DFT results

Ni<sub>2</sub>VGe (I4/mmm) / LDA / net magnetization 0.18 μB/atom
Fe<sub>2</sub>YbGe<sub>2</sub> (I4/mmm), (110)-layered antiferromagnetic order / HSE / net magnetization 0.00 μB/atom
Al<sub>2</sub>NiCoIr<sub>2</sub>Hf<sub>2</sub> (P-4m2), +2% [100] uniaxial strain / mBEEF / net magnetization 0.17 μB/atom
CaMnCl4 (P2/m) / HSE / net magnetization 0.83 μB/atom
Ni<sub>2</sub>Ba<sub>3</sub>O<sub>6</sub> (I4/mmm) / GGA-PBEsol / net magnetization 0.16 μB/atom
GaMnSc<sub>2</sub> (P4/mmm) / r²SCAN+SOC / net magnetization 0.75 μB/atom
NbCo2Sn (Fm-3m) / r²SCAN / net magnetization 0.75 μB/atom [experiment: saturation moment per atom = 0.13 μB (L2_1)]
Nb<sub>2</sub>VAlO<sub>8</sub> (Cm), ferromagnetic order / HSEsol / net magnetization 0.17 μB/atom
Cu<sub>2</sub>EuBaSe<sub>2</sub>F<sub>2</sub> (P4mm) / mBEEF / net magnetization 0.87 μB/atom
CoRb<sub>2</sub>F<sub>6</sub> (Fm-3m) / HSE / net magnetization 0.11 μB/atom
Y4Rh2Co2BC (I4/mmm), -1.5% uniaxial strain along [001], other dimensions held / HSE / net magnetization 0.25 μB/atom
NbTaV<sub>2</sub>O<sub>8</sub> (Cmm2), ferromagnetic order / GGA-PBEsol / net magnetization 0.33 μB/atom
Mn<sub>2</sub>Hg<sub>2</sub>SeTe<sub>3</sub> (P3m1) / PBEsol+SOC / net magnetization 1.24 μB/atom
Cu<sub>3</sub>PtNi<sub>3</sub> (R3m) / GGA-PBEsol / net magnetization 0.12 μB/atom
VS2, sheet / GGA-PBEsol (remark: doubtful) / net magnetization 0.05 μB/atom
Pd<sub>6</sub>MnTa (P4/mmm) / LDA / net magnetization 0.56 μB/atom